r²SCAN predicts that a Zn atom (bonded to 3 O; to 4 O without the defect; 2.11 Å from the defect) at an O vacancy (charge 0; the missing O was bonded to 1 In and 3 Zn; nearest metals Zn at 1.3 Å, Zn at 1.5 Å, Zn at 2.1 Å, In at 2.6 Å and In at 3.4 Å) in non-crystalline In-Zn oxide of metal composition In:Zn = 1:5 (remark: such values missed their lab check; a learned potential made the glass; includes a lasting rearrangement of the glass) has a C_Q(⁶⁷Zn) of 34.8 MHz and an asymmetry η_Q of the quadrupole coupling tensor of 0.56.

LAK on r2SCAN geometries predicts that a Zn atom (bonded to 4 O; 3.48 Å from the defect) (the lower in coupling of 2 such) at an O vacancy with one H 2.8 Å away (charge -1; as H on metal; the missing O was bonded to 1 Ga and 2 Zn; the metals nearest to the vacant site are Zn at 1.5 Å, Ga at 1.6 Å, Zn at 1.9 Å, Zn at 3.2 Å and Zn at 3.5 Å) in amorphous Ga-Zn oxide (Ga:Zn = 1:5) (remark: such values missed their lab check; a learned potential made the glass; metals trap two of the electrons, and in HSE06 such forms are almost never as stable as charge +1) has a C_Q(⁶⁷Zn) of 6.7 MHz.